Task: estimate the HISS result for monoclinic Sr$_{2}$Mn$_{2}$SnO$_{8}$ (110) (C2/m) (film 5.2 angstroms in thickness).
Answer: E$_{vac}$ − E$_{CBM}$ 3.03 eV

Q: What does HSE06 give for a sheet of PdSeO3?
A: The E$_{vac}$ − E$_{CBM}$ is 3.78 eV.

Task: estimate the HISS result for a sheet of RhSbSe4.
Answer: E$_{vac}$ − E$_{CBM}$ 5.19 eV

Task: estimate the LDA result for orthorhombic Bi$_{3}$InTe$_{6}$ (010) (Cmc2$_{1}$) (film 7.6 angstroms in thickness).
Answer: E$_{vac}$ − E$_{CBM}$ 4.60 eV

Task: estimate the r2SCAN result for substitutional Ta on the Sn site in a sheet of SnTeS$_{4}$ (on 1 of 12 sublattice sites).
Answer: E$_{vac}$ − E$_{CBM}$ 5.28 eV

Task: estimate the HSE06 result for the (100) surface of CdHg2ZnS4 (I-42m) (11.5 Å film).
Answer: E$_{vac}$ − E$_{CBM}$ 5.24 eV

Q: What does LDA give for a film, in (001) orientation, of CaPtH4 (thickness: approx. 10 Å, indexing: ordered cell)?
A: The E$_{vac}$ − E$_{CBM}$ is 4.82 eV.

Q: What does WC give for Ge substituting for As (site 2 of 2) in a sheet of As2O3 (1 in 8)?
A: The E$_{vac}$ − E$_{CBM}$ is 4.61 eV.

Q: What does HSE06 give for the (010) surface of In2CrTeO8 (Cmmm, #65) (t_film = 10.3 Å) (remark: doubtful: this k-mesh is coarse for a metal)?
A: The E$_{vac}$ − E$_{CBM}$ is 6.47 eV.

Task: estimate the r²SCAN+D3(BJ) result for tetragonal CuAsO$_{4}$ (110) (I4$_{1}$md) (film 9.0 angstroms in thickness).
Answer: E$_{vac}$ − E$_{CBM}$ 7.61 eV

Q: What does PBEsol give for an isolated sheet of InGa$_{5}$Te$_{3}$Se$_{3}$ (remark: doubtful)?
A: The E$_{vac}$ − E$_{CBM}$ is 3.62 eV.

Q: What does PBEsol give for the (001) surface of RbAgS3 (C2/c) (3.5 Å film)?
A: The E$_{vac}$ − E$_{CBM}$ is 2.72 eV.

Experimentally, CdTe (zinc blende, F-43m) has an electron affinity of 4.28 eV (300 K).
Task: estimate the HSE06 result for tetragonal CdTe (101) (P4$_{2}$/mnm) (film 11.9 angstroms in thickness).
Answer: E$_{vac}$ − E$_{CBM}$ 3.66 eV

Task: estimate the HISS result for monoclinic ordered In$_{0.4}$Al$_{0.6}$P$_{0.4}$As$_{0.6}$ (100) (C2) (film 18.2 angstroms in thickness).
Answer: E$_{vac}$ − E$_{CBM}$ 3.23 eV

Task: estimate the rVV10 result for an isolated sheet of trigonal H$_{2}$P$_{2}$ZrO$_{6}$ (P-3) (1 ML).
Answer: E$_{vac}$ − E$_{CBM}$ 2.21 eV

In the lab, CaO (Fm-3m) shows an electron affinity of 1 eV.
Task: estimate the PBEsol result for hexagonal CaO (11-20) (P6$_{3}$/mmc) (film 9.9 angstroms in thickness).
Answer: E$_{vac}$ − E$_{CBM}$ 1.35 eV

Q: What does HISS give for the (010) surface of Ga5NPAs3 (Imm2) (7.6 Å film)?
A: The E$_{vac}$ − E$_{CBM}$ is 4.23 eV.

Q: What does N12-SX give for a (10-10) thin film of AlSiO$_{3}$ (~8 Å thick, indexed on the ordered crystal's axes, outermost O replaced by Te)?
A: The E$_{vac}$ − E$_{CBM}$ is 2.45 eV.

Q: What does OFR2 give for an isolated sheet of monoclinic ordered In$_{0.5}$Al$_{0.5}$Cl$_{3}$ (C2) (layer count 3)?
A: The E$_{vac}$ − E$_{CBM}$ is 3.79 eV.

Q: What does r2SCAN give for monoclinic KCaBrI$_{2}$ (010) (P2$_{1}$/m) (film 6.9 angstroms in thickness)?
A: The E$_{vac}$ − E$_{CBM}$ is 2.22 eV.

Task: estimate the r2SCAN result for the (010) surface of TlCdBr3 (Pnma) (4.1 Å film).
Answer: E$_{vac}$ − E$_{CBM}$ 2.85 eV

Task: estimate the TASK result for cubic Rb$_{2}$PoBr$_{6}$ (111) (Fm-3m) (film 6.2 angstroms in thickness).
Answer: E$_{vac}$ − E$_{CBM}$ 3.05 eV

Task: estimate the r²SCAN+D4 result for the (110) surface of Ga2Si2O7 (C2/m) (14.5 Å film).
Answer: E$_{vac}$ − E$_{CBM}$ 4.36 eV

Q: What does HSEsol give for monoclinic In$_{3}$GaAl$_{2}$N$_{6}$ (100) (C2) (film 14.9 angstroms in thickness)?
A: The E$_{vac}$ − E$_{CBM}$ is 4.02 eV.

Task: estimate the HSE06 result for trigonal Rb$_{2}$YScS$_{4}$ (11-20) (P-3m1) (film 3.9 angstroms in thickness).
Answer: E$_{vac}$ − E$_{CBM}$ 1.90 eV

Task: estimate the r²SCAN+SOC result for the (11-20) surface of RuTlF6 (R-3m) (3.9 Å film).
Answer: E$_{vac}$ − E$_{CBM}$ 6.15 eV

Q: What does HSE06 give for rhombohedral ZnAlAsS (11-20) (R3m) (film 5.9 angstroms in thickness)?
A: The E$_{vac}$ − E$_{CBM}$ is 4.16 eV.

Q: What does PBEsol give for orthorhombic Ca$_{2}$MnO$_{4}$ (010) (Pbam) (film 4.6 angstroms in thickness)?
A: The E$_{vac}$ − E$_{CBM}$ is 2.79 eV.

Q: What does r²SCAN+D3(BJ) give for a sheet of ZrSnSSe3 (Pm) (1 layer) (remark: doubtful)?
A: The E$_{vac}$ − E$_{CBM}$ is 5.26 eV.

Q: What does HISS give for orthorhombic HfGeSi$_{2}$O$_{8}$ (010) (Cmm2) (film 9.5 angstroms in thickness)?
A: The E$_{vac}$ − E$_{CBM}$ is 3.46 eV.

Q: What does r2SCAN give for orthorhombic ordered Mg$_{0.5}$Zn$_{0.5}$Se (100) (Pna2$_{1}$) (film 10.6 angstroms in thickness)?
A: The E$_{vac}$ − E$_{CBM}$ is 3.41 eV.

Q: What does HLE17 give for the (10-11) surface of InSnBr3 (R-3) (12.8 Å film)?
A: The E$_{vac}$ − E$_{CBM}$ is 4.01 eV.